First-principles data

RhLa2 (Pnnm)
functional: MACE-MPA-0 (machine-learned potential)
elastic Debye temperature θ_D: 157.3 K

ZnCa2O2ClBr (I4mm)
functional: PBEsol
elastic Debye temperature θ_D: 350.8 K